DFT results

According to DFT (r2SCAN), an In vacancy with added H near the interface of amorphous HfO2 on amorphous In2O3 (3.0 Å into the amorphous In2O3 from interface 1) (remark: one site in one model; one charge is only metastable; the glass itself may hold the carrier; includes a wider rearrangement of the stack; the same calculation in HSE06 missed its lab check) has a Fermi level above the amorphous In₂O₃ VBM at which charge states +1 and 0 have equal formation energy of -0.57 eV.